* substitutional O at a site 4.5 Å below the Pd(111) surface, O shifts off the site during geometry optimization: rev-vdW-DF2 (remark: this method missed its lab check on pure metals) substitution energy (O taken from gaseous H2O minus H2, Pd returned to solid Pd) 3.35 eV
* gas-phase reaction SnH3(SiH3) → SnH2 + SiH4: PBE0-D3(BJ) magnitude of the transition state's imaginary frequency 419 cm-1, Sn-H distance in the transition state (breaking bond) 1.906 Å, Sn-Si distance in the transition state (breaking bond) 2.609 Å, Si-H distance in the transition state (forming bond) 1.804 Å
* non-crystalline Ga-Zn oxide of metal composition Ga:Zn = 1:5, O atom (bonded to 4 Zn; 3.17 Å from the defect) at interstitial H (charge -1; as H on metal; nearest metals Zn at 1.6 Å, Zn at 2.7 Å, Zn at 2.8 Å, Zn at 3.0 Å and Zn at 3.2 Å): DFT (r2SCAN) (remark: not checked against measurements; a learned potential made the glass; usually not the lowest form at this charge; includes a lasting rearrangement of the glass; without the cell's charged background, about 0.2 eV higher per unit of positive charge; with the core hole its sign may differ) initial-state O 1s binding-energy shift (relative to its element's mean in the defect-free film) -0.35 eV, initial-state O 1s binding-energy shift (relative to the same atom without the defect) -0.33 eV
* SiCl3F_ads → SiCl3_ads + F_ads on silicon-terminated TaSi2(10-12): optB88-vdW//rev-vdW-DF2 (remark: not checked against measurements) reaction energy (each species adsorbed separately) -0.41 eV
* perovskite SrTiO3 with 1 W substituting for Ti and 1 Sr vacancy per 4 formula units, zero-stress geometry in P1, lowest-energy atomic arrangement found, axes chosen so that a_pc ≤ b_pc ≤ c_pc: DFT (LDA) (remark: not checked against measurements) lattice constant a 3.818 Å, lattice constant b 3.828 Å, lattice constant c 3.896 Å, volume per formula unit 56.93 Å³, mean bond angle at the anions that join octahedra 169.6 degrees, largest deviation of a cell angle from 90° 0.1 degrees
* clean Rh(111) surface, P atom (bonded to 3 Rh of the surface) of reacted PCl3 (split into P (on Rh) and 3 × Cl (on Rh)), at a coverage of 1.01/nm²: r2SCAN ΔSCF on r2SCAN+rVV10 geometries (remark: its lab check passed, but had no case like this; other products may be lower) core-level P 2p3/2 binding energy (from the Fermi level, calibrated to one measured line) 128.50 eV
* clean TiSi2(001) with the C54 structure, inhibitor layer of pyridine (bound by pyridine → C5H4N* + H*), slab cell with a surface area of 1.57 nm²: r2SCAN+rVV10 (remark: this method missed its lab check on layers' densities and losses; the slab has a lower form) reaction energy per added molecule (from 3.8 to 4.5 per nm²) 0.28 eV
* SiO2 on the polar faces of 4H-SiC, C atom (bonded to 1 C at 1.38 Å and 2 Si at 1.84 to 1.87 Å; bonded to the added C; 3.3 Å into the 4H-SiC from the interface at the C face (000-1) of 4H-SiC) at interstitial C (charge 0; 2.4 Å into the 4H-SiC from the interface at the C face (000-1) of 4H-SiC) in a stack: HSE06 ΔSCF (remark: atoms' shifts narrowly missed their lab check; one small model of the interface) core-level C 1s binding-energy shift (relative to the mean line inside the 4H-SiC without the defect) 0.39 eV